Ta₃Ge (010) surface [Cmcm]
functional: PBEsol
surface energy γ: 1.83 J m-2

Ba₂ZrTe₂Se₂ (101) surface [Pbam]
functional: r2SCAN+rVV10
surface energy γ: 0.54 J m-2

β-NaFeO2-type zinc germanium dinitride (120) surface
functional: r2SCAN+rVV10
surface energy γ: 2.08 J m-2

ZnGaGeN₃ (101) surface [P2₁]
functional: r²SCAN
surface energy γ: 1.84 J m-2

Y₄CoSc₃W₄O₂₄ (110) surface [P1]
functional: r2SCAN+rVV10
surface energy γ: 1.44 J m-2

Mg10N [R-3m], (0001) surface
functional: r²SCAN
surface energy γ: 0.68 J m-2

Sr2LaAlO5 [P21/c], (011) surface
functional: r²SCAN
surface energy γ: 1.03 J m-2

GdAgTi2O6 [Pmc21], (100) surface
functional: r²SCAN
remark: may be polar
surface energy γ: 1.54 J m-2

Na4Pb2Sb2IBr [R3m], (11-20) surface
functional: r2SCAN+rVV10
surface energy γ: 0.47 J m-2

Pt2Si [I4/mmm], (001) surface
functional: r²SCAN
surface energy γ: 1.53 J m-2

Li₂Zr₃N₄ (10-11) surface [R-3m]
functional: r²SCAN
surface energy γ: 1.20 J m-2

Zn₃Ti₄N₇ (10-10) surface [R3]
functional: r²SCAN
surface energy γ: 1.49 J m-2

Ca₃PtP₂ (102) surface [Pnma]
functional: r²SCAN
surface energy γ: 0.86 J m-2

Mo₃S₃Br (10-11) surface [R-3]
functional: r2SCAN+rVV10
surface energy γ: 0.53 J m-2

TiTaB₂ (011) surface [Pmc2₁]
functional: PBEsol
surface energy γ: 3.58 J m-2

Ag₂SiAs₂ (101) surface [I-42d]
functional: r²SCAN
surface energy γ: 0.49 J m-2

CsHg₂Cl₅ (110) surface [P2₁/m]
functional: r2SCAN+rVV10
surface energy γ: 0.21 J m-2

Ti₂WRe (221) surface [Fm-3m]
functional: PBEsol
surface energy γ: 2.88 J m-2

As₂O₂S (100) surface [Pc]
functional: r2SCAN+rVV10
surface energy γ: 0.11 J m-2

Pt2HgSb [Pbcm], (110) surface
functional: r²SCAN
surface energy γ: 0.85 J m-2

Ho₅Fe₁₈CoAs₁₂ (10-10) surface [P-62m]
functional: r²SCAN
surface energy γ: 1.26 J m-2

Ta₅Nb₄Ni₂₈ (201) surface [C2/m], NSP calculation
functional: r²SCAN
surface energy γ: 2.88 J m-2

CdCr₂Te₃ (100) surface [I-4m2]
functional: r2SCAN+rVV10
surface energy γ: 0.41 J m-2

Na₄Pd₂O (103) surface [I4/mmm]
functional: r²SCAN
surface energy γ: 0.49 J m-2

LiMgAlO3 [Imm2], (010) surface
functional: r²SCAN
surface energy γ: 1.02 J m-2

Gd2Fe3Ni7 [Cmmm], (101) surface
functional: r²SCAN
surface energy γ: 1.95 J m-2

Hg₂Si₃S₈ (201) surface [P-4]
functional: r2SCAN+rVV10
remark: perhaps lowered by a distortion
surface energy γ: 0.48 J m-2

WN [Pm-3m], (100) surface
functional: r²SCAN
surface energy γ: 2.21 J m-2

tin(IV) sulfide (0001) surface [R-3m]
functional: r2SCAN+rVV10
surface energy γ: 0.14 J m-2

Fe₂CoNi (001) surface [Pmmm]
functional: r²SCAN
surface energy γ: 2.47 J m-2

Rb3Au7 [Cmmm], (111) surface
functional: r²SCAN
surface energy γ: 0.49 J m-2

HgZn₂Be₇Te₁₀ (112) surface [C2]
functional: r2SCAN+rVV10
surface energy γ: 0.50 J m-2